Calculated properties

crystal	symmetry	case	theory	remark	result
Al$_{6}$PAs$_{3}$Sb$_{2}$	P$\bar{4}$m2	-	PET-OMat-S (machine-learned potential)	-	lowest zone-center optical phonon frequency (negative if imaginary) 52.17 cm^-1; isotropic average of the lattice thermal conductivity tensor at room temperature 27.64 W m-1 K-1; lattice thermal conductivity κ$_{⊥}$ (normal to c) at room temperature 32.09 W m-1 K-1; c-axis component of the lattice thermal conductivity tensor at room temperature 18.75 W m-1 K-1; Tr(κ$_{L}$)/3 at room temperature with zero isotopic mass variance 27.99 W m-1 K-1
HfNbO4	I-4m2, No. 119	under 12 GPa pressure	DFT-HSE06	-	DOS near E$_{F}$ (about ±0.2 eV) 0.492 states/eV per atom
Ca$_{2}$SnTe$_{3}$	Immm	-	DFT (LDA)	without LO-TO splitting	maximum zone-center phonon frequency (no LO-TO splitting) 186 cm^-1
Nb$_{2}$V$_{3}$Al	R$\bar{3}$m	(11$\bar{2}$0)-plane biaxial strain: +2.4%	DFT-r2SCAN	-	volume per atom 16 Å^3/atom
ordered Ga$_{0.2}$Al$_{0.8}$P$_{0.4}$As$_{0.6}$	Imm2	-	DFT-r2SCAN	without LO-TO splitting	maximum zone-center phonon frequency (no LO-TO splitting) 450 cm^-1
NaRb$_{2}$TlCl$_{6}$	R$\bar{3}$	-	SG4	doubtful	orientationally averaged effective hole mass (harmonic average) 1.966 m_e
Hg4MgZnSeTe5	Cm	-	DFT-PBEsol	-	isotropic shear modulus μ (Hill approximation) 14.81 GPa; aggregate Young's modulus Y (VRH) 39.86 GPa; maximum zone-centre phonon frequency ω$_{max}$ of the modelled cell 254.8 cm^-1; ΔH$_{mix}$ relative to Hg$_{4}$Zn$_{2}$SeTe$_{5}$ (Cm) and Hg$_{4}$Mg$_{2}$SeTe$_{5}$ (Cm) -10.28 meV per atom; Poisson's ratio ν$_{H}$ in the Hill approximation 0.345; polycrystalline longitudinal sound velocity 3.005 km/s
Ti2PdAl3	R-3m	-	r2SCAN+D3(BJ)	-	DOS near E$_{F}$ (about ±0.2 eV) 0.483 states/eV per atom; spin polarization near the Fermi level -10.06 %; largest local spin magnetic moment μ$_{spin}$ 0.967 Bohr magnetons